Formula & Space group & Case & Theory & Remark & Result \\
\hline
5-atom Rh cluster on the bare NiAl(110) surface & - & lowest-energy geometry found, no chemical reaction with the support & r2SCAN+rVV10 & this method missed its lab check; a larger cell may hold a lower, longer shape & detachment energy of one atom to an isolated adatom 0.70 eV \\
copper & Fm-3m & stretched along [100] with all other stress components relaxed to a constant 8 GPa hydrostatic pressure, stress and strain in excess of their hydrostatic values & r²SCAN & past the first instability in r2SCAN & shortest interatomic distance d(Cu–Cu) at the highest stress for pairs that were neighbours before straining 2.32 angstrom; length of the longest original Cu–Cu bond at the stress maximum 2.96 angstrom \\
lanthanum disilicide & I4_1/amd & Si excess of 0.2 at.% & RPBE + dilute-defect thermodynamics & the same calculation in r2SCAN missed its lab check on diffusion in compounds; a lower path may exist & effective diffusion activation energy, La vacancy mechanism, c direction, 300 °C, including vacancy formation and migration 3.02 eV; Q2V,eff (∥ c, 300 °C), E_f,2V + Em,2V 2.78 eV; c-axis effective activation energy for diffusion mediated by La interstitials at 300 °C, E_f + Em 8.63 eV; c-axis effective activation energy for diffusion mediated by Si interstitials at 300 °C, E_f + Em 2.72 eV \\
amorphous gallium zinc oxide with an atomic Ga:Zn ratio of 2:1 & - & Ga atom (neighbours O at 1.81, 1.84, 1.87 and 1.91 Å; nearest metal Zn at 2.77 Å; 4.71 Å from the defect) at an O vacancy (charge +1; the missing O was bonded to 2 Ga and 1 Zn; nearest metals Zn at 1.9 Å, Ga at 2.1 Å, Ga at 2.3 Å, Ga at 3.5 Å and Zn at 3.8 Å) & r²SCAN & not checked against measurements; a learned potential made the glass; this method's Ga and In couplings were 30 to 70% too small in two measured radicals; the isotropic part lacks core polarization; this form is never the stable one in HSE06 & isotropic average Tr(A)/3 of the ⁶⁹Ga hyperfine tensor 37.2 MHz; smallest-magnitude principal component of the ⁶⁹Ga HFC tensor 34.9 MHz; principal ⁶⁹Ga HFCC (middle in magnitude) 35.3 MHz; ⁶⁹Ga HFC tensor principal value of greatest magnitude 41.4 MHz \\
splitting of adsorbed cyclo[CH(SiH)CHCHCHCH] into adsorbed Cp and adsorbed SiH on the Co/Si-terminated (100) facet of CoSi & - & - & optB88-vdW//rev-vdW-DF2 & not checked against measurements & reaction energy at infinite separation of the adsorbed species 0.27 eV \\
the gas-phase silylation WCl5 + SiH4 → W(SiH3)Cl4 + HCl & - & - & ωB97M-V//ωB97X-D3(BJ) & not checked against measurements; strong spin-orbit coupling is left out & enthalpic barrier at 298 K from infinitely separated reactants along the doublet reaction path 109.7 kJ/mol \\
gas-phase dissociation TiCp(OMe)3⁻ → Ti(OMe)3 + Cp⁻ & - & - & ωB97M-V//ωB97X-D3(BJ) & not checked against measurements & dissociation energy D_0 1.75 eV \\
one P atom on free-standing monolayer h-BN with a single B vacancy & - & - & r2SCAN+rVV10 & barely checked against measurements & adsorption energy at the most favorable site (isolated-atom reference, positive if exothermic) 10.57 eV; energy relative to an adatom on the pristine sheet (at its deepest site) -10.43 eV \\
ruthenium & P6_3/mmc & under equibiaxial tensile strain in the (0001) plane, relaxed along the normal & r²SCAN & - & strain energy at 0.8% biaxial strain 3.5 meV atom⁻¹; strain energy at 2% biaxial strain 21.5 meV atom⁻¹; strain energy at 4% biaxial strain 80.6 meV atom⁻¹; strain energy at 6% biaxial strain 168.3 meV atom⁻¹; strain energy at 8% biaxial strain 276.0 meV atom⁻¹; strain energy at 10% biaxial strain 396.2 meV atom⁻¹ \\
EtCpH adsorbed on Si-terminated NiSi2(111) & - & EtCpH: 1-ethylcyclopentadiene & optB88-vdW//rev-vdW-DF2 & the same calculation in rev-vdW-DF2 missed its lab check on binding energies & ΔG of adsorption at 200 °C and a pressure of 10 Pa, harmonic adsorbate model -0.04 eV; ΔG of adsorption at 300 °C and a pressure of 10 Pa, harmonic adsorbate model 0.25 eV; ΔG of adsorption at 400 °C and a pressure of 10 Pa, harmonic adsorbate model 0.55 eV \\
amorphous InGaZnO_x (In/Ga/Zn molar ratio 1/4/1) & - & O atom (bonded to 2 In and 1 Ga; 3.84 Å from the defect) at interstitial H (charge -1; as a hydroxyl; nearest metals Ga at 2.4 Å, Ga at 2.4 Å, Ga at 2.5 Å, In at 2.7 Å and In at 2.9 Å) & HSE06 on r2SCAN geometries & such values missed their lab check; a learned potential made the glass; metals trap two of the electrons, and in HSE06 such forms are almost never as stable as charge +1; includes a lasting rearrangement of the glass & ¹⁷O quadrupolar coupling constant C_Q 4.56 MHz \\
(Ge)(O)(Si)Si dangling-bond center, with the DB on the central Si, near the SiO2/Si0.5Ge0.5(001) interface (Si0.5Ge0.5 coherently strained to Si) & - & 0.7 Å into the Si0.5Ge0.5 from interface 2, total charge 0, reaction: Si• + H2O → Si-OH + H & r2SCAN+rVV10 & one path at one site in one model; the released atom ends up bonded, not free; not checked against measurements & forward activation energy 0.12 eV \\
dissociative electron ionisation of isolated SiCl(NH2)3 (products: SiCl(NH2)2, NH2⁺, 2 e⁻) & - & - & r2SCAN-D4//ωB97X-D3(BJ) & not checked against measurements & thermochemical reaction threshold ΔE(0 K) 15.53 eV \\
amorphous Al2O3 with 7.2 OH/nm² & - & reaction O-H* + MoOCl4 → O-MoOCl3* + HCl at a full inhibitor layer of bis(dimethylamino)dimethylsilane (bound by SiMe2(NMe2)2 + H* → SiC4H12N* + C2H7N; 1.8 per nm²), less one molecule per cell,, 1.11 nm² supercell, gas pressure 10 Pa & transition-state theory on r2SCAN+rVV10 & not checked against measurements; one patch of a glass that a learned potential made; other bonds change too; the slab has a lower form; with estimated vibrations & log₁₀ of the net reaction rate per surface site (s⁻¹) at 250 °C, side reactions ignored 4.2; log₁₀ of the net reaction rate per surface site (s⁻¹) at 400 °C, side reactions ignored 4.1; log₁₀ of the net reaction rate per surface site (s⁻¹) at 550 °C, side reactions ignored 4.0 \\
reaction Rh(cod)Cp(g) + 13/4 chd(g) → Rh(s) + 65/12 C6H6(g) + 21/4 H2(g) & - & chd: 1,3-cyclohexadiene, cod: 1,5-cyclooctadiene & r2SCAN+rVV10//rev-vdW-DF2 & this method missed its lab check, putting depositions too far uphill & electronic contribution to the reaction energy -0.28 eV; reaction free energy at 200 °C with each gas at 1 bar -5.23 eV; reaction free energy at 300 °C with each gas at 1 bar -6.04 eV; reaction free energy at 400 °C with each gas at 1 bar -6.86 eV \\
the Si adatom on Si/Ti-terminated Mn5Si3-type Ti5Si3(10-10) & - & ideal cut, lowest-energy termination & RPBE & not checked against measurements; a lower form of the defect may exist & E_f,eff (300 °C, stoichiometric bulk reference) 1.88 eV \\
second transition state in the aqueous cleavage of the Si-F bond of Si(OSiH3)3-F (a cluster model of fluorinated SiO2) by NH3 & - & 3 further explicit waters, etchant at 1 mol/L, associative path; at this point: Si-F breaks & ωB97M-V/SMD//B3LYP-D4 & - & Wiberg bond index of the Si–F bond to the leaving group 0.15; intrinsic atomic orbital partial charge on the central silicon atom 1.91 e; IAO charge q(F) of the leaving atom -0.67 e \\
the gas-phase reaction AlEt2Cl + HF → AlEtFCl + C2H6 & - & - & ωB97M-V//PBE0-D3(BJ) & not checked against measurements; the reactants first form a complex; the barrier from the reactants' complex may be much higher & single-step enthalpy of the transition state relative to separated reactants at 298 K -21.8 kJ/mol; single-step Gibbs energy of the transition state relative to separated reactants at 298 K and 1 bar 21 kJ/mol; single-step Gibbs energy of the transition state relative to separated reactants at 500 K and 1 bar 50 kJ/mol; single-step Gibbs energy of the transition state relative to separated reactants at 700 K and 1 bar 80 kJ/mol \\
Au3Cu & Pm-3m & monocrystalline with (001) top facet, current flow along [100], zero surface specularity & r2SCAN + a Boltzmann size-effect model & not checked against measurements; its bulk resistivity comes from a calculation that missed its lab check & 295 K resistivity of a 5 nm-thick film 13.1 micro-ohm cm; 295 K resistivity of a 10 nm-thick film 9.60 micro-ohm cm; 295 K resistivity of a 20 nm-thick film 7.40 micro-ohm cm \\
the gas-phase dissociative ionization e⁻ + MoO2Cl2(NMe3) → MoO2Cl2⁺ + NMe3 + 2 e⁻ & - & - & PBE0-D3(BJ)//ωB97X-D3(BJ) & not checked against measurements & thermochemical reaction threshold ΔE(0 K) 12.33 eV \\
amorphous SiO2 with 4.1 OH/nm² & - & reaction O-H* + Ru(cymene)(chd) → O-Ru(chd)(cymene·H)* (Ru(cymene)(chd) = (1,3-cyclohexadiene)(p-cymene)ruthenium), in-plane cell area 1.45 nm² & r2SCAN+rVV10 & one patch of a glass that a learned potential made; the reference surface relaxed to a lower form; the slab has a lower form & atoms-in-molecules (AIM) charge of the reacting O atom at the transition state -1.52 e; atoms-in-molecules (AIM) charge of the reacting H atom at the transition state 0.26 e; atoms-in-molecules (AIM) charge of the reacting Ru atom at the transition state 0.76 e; atoms-in-molecules (AIM) charge of the reacting C atom at the transition state -0.12 e \\
Si-terminated PtSi(011) surface with one Si atom at 5.1 Å depth replaced by P & - & indices refer to a cell with b < a < c & r2SCAN+rVV10 on rescaled rev-vdW-DF2 geometries & the same calculation in rev-vdW-DF2 missed its lab check on pure metals & substitution energy of P for Si (P referenced to gas-phase PH3 minus 3/2 H2, Si to solid Si) 0.89 eV \\
electron-induced dipolar dissociation of gaseous CHBr2 into H⁻ and CBr2⁺ & - & - & r2SCAN-D4//ωB97X-D3(BJ) & not checked against measurements & thermochemical reaction threshold ΔE(0 K) 11.69 eV \\
Dy-doped zinc-blende AlN (16.7% of cations replaced) & - & cell and ions relaxed to zero stress, single Al40Dy8N48 SQS cell & r2SCAN+rVV10 & not checked against measurements & relative energy with respect to the wurtzite phase 76.7 meV per formula unit \\
dimolybdenum nitride & I4_1/amd & freestanding NW (wire axis ∥ [110], D = 0.55 nm), modeled as a periodic Mo8N4 cell of 12 atoms & r²SCAN & partly reconstructed from the ideal cut; magnetic here, unlike the bulk, perhaps spuriously; functionals differ widely on its moments; its moments gain little, and may vanish with more k-points & N(EF) (with broadening, EF within the gap) 0.104 states/(eV atom) \\
GaEt3 adsorbed on Si(100)-(2×1), with one Cl on each dimer atom & - & molecularly adsorbed at 0.85 per nm² & r2SCAN+rVV10 & at best metastable, as a reacted form is lower in r2SCAN+rVV10 & distortion energy of the surface on adsorption 0.01 eV; energy cost of distorting the adsorbate from its free geometry to its adsorbed geometry 0.03 eV; interaction energy between the deformed adsorbate and the deformed surface -0.57 eV; nonlocal correlation contribution to the adsorption energy (dispersion) -0.38 eV \\
entrance-channel complex of the gas-phase WF6 + Al(C2H5)3 → W(C2H5)F5 + Al(C2H5)2F exchange reaction & - & S = 0 & ωB97X-D3(BJ) & - & Al–F distance (bond formed in the reaction) 2.28 angstrom; Al–F Mayer BO (bond made in the reaction) 0.11 \\
(11-20)-cut slab of B4 (wurtzite, P63mc) ZnO with 10 cationic layers and vacuum on both sides & - & surface loading of 1 HF for every 29 Å² of each face & r2SCAN on r2SCAN+rVV10 geometries & not checked against measurements; sensitive to the arrangement of H & vacuum-level difference ΔE_vac between the two sides (absolute value) 0.01 eV \\
gas-phase abstraction Co(tmeda)Cl2 + CH3 → Co(CH3N(CH3)CH2CHN(CH3)CH3)Cl2 + CH4 & - & tmeda: tetramethylethylenediamine & r2SCAN-D4//ωB97X-D3(BJ) & the same calculation in ωB97M-V missed its lab check on activation energies; spin-contaminated & ΔH‡ (298 K, triplet path, vs. separated reactants) 21.2 kJ/mol \\
an isolated pair of neutral Se and Y atoms & - & lowest electronic state found, the interaction energy over the bare nuclei's repulsion & scalar-relativistic r2SCAN & not checked against measurements & screening function φ(1.3 Å) 0.00339; screening function φ(1.4 Å) 0.00241; screening function φ(1.5 Å) 0.00169; screening function φ(1.6 Å) 0.00107; screening function φ(1.8 Å) 0.000223; screening function φ(2 Å) -0.000266 \\
rhodium monoarsenide & Pnma & r²SCAN meta-GGA geometry, axes labelled c, a, b from longest to shortest & r2SCAN + SOC + Boltzmann transport with a constant relaxation time & the same calculation in r2SCAN missed its lab check on Hall coefficients for a constant mean free path; the mean Hall coefficient's sign depends on the scattering that is assumed & ordinary low-field Hall coefficient RH for B ∥ a at 295 K (negative for electrons) 3.61 ×10⁻¹⁰ m³/C; initial slope dρ_H/dB of the ordinary Hall resistivity for B ∥ b at 295 K (negative if electron-like) 0.275 ×10⁻¹⁰ m³/C; ordinary Hall coefficient R0 in the low-field limit (T = 295 K, H ∥ c, negative for electrons) 8.33 ×10⁻¹⁰ m³/C; ordinary Hall coefficient R0 in the weak-field limit at 295 K, averaged over directions (negative for electron-like carriers) 4.07 ×10⁻¹⁰ m³/C \\
amorphous InGaZnO4 with 6.9 OH groups/nm² & - & surface O atom (bonded to Ga and 2 Zn; 2.8 Å below the adsorbate-free surface's top heavy atom) beside intact adsorbed pyridine, adsorption density 0.86 nm⁻² & r2SCAN ΔSCF on r2SCAN+rVV10 geometries & its lab check passed, but had no case like this; one small patch, and a learned potential made the glass; the surface is metastable, as it has a lower form; a bond of the surface opens & O 1s BE (vs. E_vac of the adsorbate-free surface, one-point calibration to experiment) 534.72 eV; oxygen 1s core-electron binding energy shift (ΔCEBE) from the same level in the substrate 0.17 eV; O 1s BE shift from the substrate line (initial-state part only) -0.23 eV; core-hole screening contribution to the O 1s BE shift relative to the substrate signal 0.40 eV \\